Relaxed structures from a DFT study of F on As's site in GaAs (F-43m)

They can include metastable forms, forms that only their symmetry keeps from distorting, and reference structures, such as a clean host or a free molecule. Many lattices were held, and may come from another functional. Learned potentials proposed many of the starting structures, and made any amorphous part.

A supercell with the defect (31 As, 1 F and 32 Ga atoms), relaxed in r2SCAN:
64
Lattice="0 0 -11.3358 11.3362 0 0 0 -11.3362 0" pbc="T T T"
Ga 8.445 -8.51 -11.323
Ga 2.849 -8.438 -11.321
Ga 11.283 -5.735 -11.278
Ga 5.659 -5.63 -11.329
Ga 5.621 -0.063 -11.319
As 4.06 -1.515 -10.111
As 10.006 -1.39 -10
As 7.056 -9.966 -9.916
As 1.466 -9.858 -9.872
As 4.274 -7.057 -9.895
As 9.874 -7.141 -9.871
As 1.384 -4.28 -9.945
As 7.088 -4.217 -9.92
Ga 5.594 -2.794 -8.576
Ga 5.671 -8.517 -8.499
Ga 2.84 -5.63 -8.51
Ga 8.485 -5.649 -8.493
Ga 0.021 -2.828 -8.526
Ga 2.851 -0.064 -8.55
Ga 8.526 -0.015 -8.518
Ga 11.325 -8.504 -8.442
As 4.254 -9.966 -7.115
As 9.929 -9.965 -7.05
As 7.085 -7.087 -7.085
As 1.421 -7.047 -7.079
As 4.25 -4.217 -7.082
As 9.924 -4.22 -7.094
As 1.417 -1.419 -7.082
As 7.093 -1.44 -7.077
Ga 2.847 -8.51 -5.726
Ga 8.493 -8.521 -5.678
Ga 5.677 -5.649 -5.685
Ga 11.326 -5.63 -5.658
Ga 2.819 -2.828 -5.645
Ga 8.582 -2.811 -5.588
Ga 11.313 -0.073 -5.606
Ga 5.652 -0.015 -5.644
As 1.368 -9.856 -4.3
As 4.299 -7.141 -4.296
As 9.892 -7.056 -4.278
As 7.12 -9.965 -4.242
As 1.454 -4.277 -4.221
As 7.075 -4.22 -4.246
As 4.17 -1.39 -4.164
As 10.129 -1.556 -4.041
Ga 11.319 -8.44 -2.852
Ga 2.892 -5.735 -2.887
Ga 8.565 -0.073 -2.858
Ga 2.818 -11.099 -2.82
Ga 5.728 -8.504 -2.846
Ga 8.511 -5.63 -2.844
Ga 5.643 -2.828 -2.813
Ga 0.448 -2.936 -2.386
As 9.87 -9.856 -1.467
As 4.298 -9.858 -1.368
As 1.416 -7.068 -1.418
As 7.091 -7.047 -1.412
As 4.224 -4.28 -1.449
As 9.949 -4.277 -1.38
As 7.088 -1.419 -1.417
F 1.411 -0.233 -1.425
Ga 2.415 -2.917 -0.419
Ga 0.015 -11.1 -0.017
Ga 8.525 -2.828 -0.015

A supercell with the defect (31 As, 1 F and 32 Ga atoms), relaxed in HSE06:
64
Lattice="0 0 -11.3358 11.3362 0 0 0 -11.3362 0" pbc="T T T"
Ga 8.445 -8.509 -11.323
Ga 2.849 -8.436 -11.321
Ga 11.284 -5.732 -11.28
Ga 5.663 -5.631 -11.329
Ga 5.621 -0.064 -11.318
As 4.058 -1.519 -10.113
As 10.005 -1.387 -9.999
As 7.055 -9.964 -9.917
As 1.466 -9.858 -9.873
As 4.274 -7.055 -9.896
As 9.875 -7.14 -9.873
As 1.385 -4.28 -9.944
As 7.09 -4.217 -9.92
Ga 5.595 -2.793 -8.577
Ga 2.853 -0.064 -8.551
Ga 5.671 -8.516 -8.499
Ga 8.487 -5.65 -8.493
Ga 2.841 -5.63 -8.507
Ga 0.021 -2.827 -8.527
Ga 8.524 -0.014 -8.516
Ga 11.326 -8.504 -8.443
As 4.252 -9.965 -7.115
As 9.928 -9.963 -7.05
As 7.085 -7.088 -7.085
As 1.422 -7.048 -7.079
As 4.251 -4.217 -7.081
As 9.923 -4.219 -7.095
As 1.418 -1.418 -7.083
As 7.092 -1.44 -7.078
Ga 2.847 -8.51 -5.723
Ga 8.495 -8.519 -5.674
Ga 5.678 -5.65 -5.684
Ga 11.328 -5.63 -5.661
Ga 2.821 -2.826 -5.645
Ga 8.585 -2.809 -5.586
Ga 11.312 -0.073 -5.607
Ga 5.654 -0.014 -5.646
As 1.365 -9.856 -4.299
As 4.297 -7.14 -4.295
As 9.893 -7.054 -4.277
As 7.12 -9.964 -4.242
As 1.454 -4.276 -4.224
As 7.076 -4.218 -4.248
As 4.17 -1.387 -4.165
As 10.131 -1.557 -4.04
Ga 11.319 -8.439 -2.85
Ga 2.891 -5.732 -2.887
Ga 8.565 -0.073 -2.859
Ga 2.814 -11.101 -2.818
Ga 5.725 -8.505 -2.844
Ga 8.509 -5.63 -2.843
Ga 5.645 -2.827 -2.813
Ga 0.449 -2.943 -2.386
As 9.869 -9.855 -1.467
As 4.296 -9.859 -1.367
As 1.416 -7.065 -1.419
As 7.089 -7.048 -1.414
As 4.227 -4.28 -1.45
As 9.947 -4.276 -1.381
As 7.088 -1.418 -1.417
F 1.4 -0.245 -1.428
Ga 2.419 -2.927 -0.417
Ga 0.012 -11.1 -0.016
Ga 8.526 -2.827 -0.014

A supercell with the defect (31 As, 1 F and 32 Ga atoms), relaxed in PBEsol:
64
Lattice="0 0 -11.3358 11.3362 0 0 0 -11.3362 0" pbc="T T T"
Ga 8.442 -8.512 -11.326
Ga 2.848 -8.434 -11.322
Ga 11.282 -5.731 -11.28
Ga 5.66 -5.624 -11.328
Ga 5.621 -0.066 -11.315
As 4.056 -1.522 -10.114
As 10.003 -1.388 -9.998
As 7.054 -9.966 -9.915
As 1.471 -9.859 -9.872
As 4.274 -7.053 -9.896
As 9.875 -7.144 -9.874
As 1.386 -4.275 -9.949
As 7.089 -4.214 -9.917
Ga 5.596 -2.787 -8.574
Ga 5.671 -8.514 -8.499
Ga 8.486 -5.651 -8.496
Ga 2.842 -5.624 -8.51
Ga 0.022 -2.825 -8.528
Ga 2.854 -0.066 -8.549
Ga 8.528 -0.013 -8.515
Ga 11.328 -8.504 -8.442
As 4.255 -9.966 -7.116
As 7.086 -7.086 -7.084
As 1.422 -7.039 -7.078
As 4.253 -4.214 -7.081
As 9.924 -4.218 -7.099
As 1.417 -1.417 -7.082
As 7.096 -1.44 -7.074
As 9.932 -9.965 -7.048
Ga 2.844 -8.512 -5.728
Ga 8.494 -8.522 -5.677
Ga 5.674 -5.651 -5.684
Ga 11.324 -5.624 -5.658
Ga 2.822 -2.827 -5.646
Ga 8.585 -2.812 -5.585
Ga 11.305 -0.083 -5.602
Ga 5.655 -0.013 -5.642
As 1.359 -9.856 -4.306
As 4.296 -7.144 -4.295
As 9.892 -7.054 -4.279
As 7.122 -9.965 -4.239
As 1.451 -4.267 -4.218
As 7.071 -4.217 -4.246
As 4.172 -1.387 -4.167
As 10.138 -1.579 -4.032
Ga 11.319 -8.439 -2.851
Ga 2.89 -5.732 -2.888
Ga 8.568 -0.083 -2.865
Ga 2.815 -11.1 -2.822
Ga 5.728 -8.504 -2.842
Ga 8.512 -5.624 -2.846
Ga 5.642 -2.825 -2.811
Ga 0.466 -2.923 -2.368
As 9.864 -9.857 -1.475
As 4.298 -9.859 -1.363
As 1.414 -7.063 -1.419
As 7.092 -7.04 -1.412
As 4.221 -4.275 -1.449
As 9.952 -4.267 -1.383
As 7.088 -1.417 -1.416
F 1.4 -0.269 -1.434
Ga 2.418 -2.904 -0.416
Ga 0.012 -11.1 -0.019
Ga 8.524 -2.827 -0.012

A supercell with the defect (31 As, 1 F and 32 Ga atoms), relaxed in RPBE:
64
Lattice="0 0 -11.3358 11.3362 0 0 0 -11.3362 0" pbc="T T T"
Ga 8.437 -8.511 -11.325
Ga 2.844 -8.432 -11.326
Ga 11.279 -5.726 -11.277
Ga 5.656 -5.62 -11.326
Ga 5.617 -0.068 -11.317
As 4.041 -1.524 -10.129
As 1.394 -4.266 -9.956
As 10.002 -1.395 -9.997
As 7.053 -9.972 -9.914
As 1.468 -9.855 -9.867
As 4.274 -7.056 -9.896
As 9.874 -7.146 -9.872
As 7.087 -4.211 -9.915
Ga 5.587 -2.778 -8.583
Ga 2.853 -0.068 -8.553
Ga 5.671 -8.516 -8.499
Ga 8.484 -5.65 -8.496
Ga 2.844 -5.62 -8.514
Ga 0.027 -2.828 -8.527
Ga 8.529 -0.019 -8.516
Ga 11.329 -8.5 -8.433
As 4.256 -9.971 -7.117
As 7.086 -7.088 -7.084
As 1.423 -7.03 -7.076
As 4.255 -4.211 -7.083
As 9.922 -4.217 -7.1
As 1.417 -1.415 -7.082
As 7.095 -1.443 -7.075
As 9.932 -9.97 -7.046
Ga 2.845 -8.511 -5.733
Ga 8.492 -8.525 -5.677
Ga 5.674 -5.65 -5.686
Ga 11.322 -5.618 -5.653
Ga 2.816 -2.831 -5.646
Ga 8.591 -2.808 -5.58
Ga 11.3 -0.091 -5.596
Ga 5.654 -0.019 -5.642
As 1.357 -9.856 -4.311
As 4.298 -7.145 -4.296
As 9.89 -7.056 -4.28
As 7.124 -9.971 -4.238
As 1.441 -4.258 -4.209
As 7.071 -4.216 -4.249
As 4.173 -1.395 -4.169
As 10.154 -1.593 -4.016
Ga 2.892 -5.727 -2.891
Ga 8.574 -0.091 -2.87
Ga 2.834 -11.097 -2.842
Ga 5.737 -8.5 -2.841
Ga 11.321 -8.437 -2.849
Ga 8.517 -5.618 -2.849
Ga 5.644 -2.828 -2.807
Ga 0.485 -2.897 -2.349
As 9.859 -9.856 -1.477
As 4.302 -9.855 -1.365
As 1.414 -7.056 -1.42
As 7.094 -7.03 -1.411
As 4.214 -4.266 -1.44
As 9.961 -4.258 -1.393
As 7.088 -1.416 -1.417
F 1.407 -0.299 -1.428
Ga 2.406 -2.877 -0.428
Ga 11.328 -11.097 0
Ga 8.524 -2.831 -0.018
